Formula, Case, Method, Remark, ¹⁷O NMR quadrupolar coupling parameter C_Q [MHz]
low-density amorphous InGaZnO4 (4.75 g/cm³), "O atom (bonded to 2 In and 1 Zn; 3.49 Å from the defect) at interstitial H (charge -1; as H on metal; nearest metals Ga at 1.7 Å, Zn at 1.8 Å, Ga at 3.1 Å, In at 3.4 Å and In at 3.5 Å)", LAK on r2SCAN geometries, such values missed their lab check; a learned potential made the glass; usually not the lowest form at this charge, 3.92